Computed values

RPBE run on O at the Σ5 (001) twist boundary in body-centred cubic Mo, 1 solute atom per 0.99 nm² (remark: the same calculation in r2SCAN missed its lab check) finished: min E_seg vs. interstitial solute in bulk Mo (E_seg < 0: segregation favored) = -2.39 eV
DFT (PBEsol) run on B at the Mo(001)/TiN(001) coincidence interface, areal solute density 1/0.79 nm⁻², commensurate 8:9 surface cells, θ = 45°, ε(TiN) = -0.7%, -0.7% (remark: not checked against measurements; an idealized interface, with no sites tried inside the TiN) finished: min E_seg vs. interstitial solute in bulk Mo (E_seg < 0: segregation favored) = -2.89 eV